Computed values

crystal & space group & theory & remark & result \\
\hline
NaSc6Bi3 & P4mm & r²SCAN+rVV10 & the magnetic order is undecided & site magnetic moment (max.) 0.64 μ_B; saturation magnetization 0.00 T; Fermi-level spin polarization magnitude 0.00 %; ferromagnetic stabilization energy relative to the lowest competing magnetic order -4.2 meV per magnetic atom \\
TaIr3(100) [Pm-3m] grown on BeTe(100) [F-43m], coincidence cell 2 & - & r²SCAN+rVV10 & - & shortest interatomic distance across the interface 2.40 angstrom; interfacial dipole -1.16 eV \\
Pt(111) [Fm-3m] grown on TiSi(110) [Pnma], coincidence cell 2 & - & r²SCAN+rVV10 & - & separation work 4.35 J/m^2; shortest interatomic distance across the interface 2.27 angstrom; ΔΦ (film relative to the substrate) 1.72 eV \\
NaI(100) [Fm-3m] grown on Ca4Al6O13(100) [I-43m] & - & r²SCAN+rVV10 & - & separation work 0.640 J/m^2; shortest interatomic distance across the interface 2.25 angstrom; interfacial dipole 1.24 eV \\
orthorhombic Bi2GeO5 & Cmc2_1 & r2SCAN meta-GGA & - & shear modulus of elasticity 45 GPa; elastic modulus 110 GPa \\
P63mc PbI2(0001) on P-3m1 CaI2(0001) & - & r²SCAN+rVV10 with HSE06 band edges & - & band offset VBM(film) − VBM(substrate) 0.402 eV; band offset CBM(film) − CBM(substrate) -1.68 eV \\
P-421c Pd4Se(100) on R-3c GaF3(10-11) & - & r²SCAN+rVV10 & - & shortest interatomic distance across the interface 2.13 angstrom; interfacial dipole -3.32 eV \\
Cmcm Zr3AlN(001) on P63mc GaN(11-20) & - & r²SCAN+rVV10 with HSE06 band edges & this method failed a lab check: a barrier's change between two metals on one substrate & n-SBH 0.640 eV; p-SBH 2.56 eV \\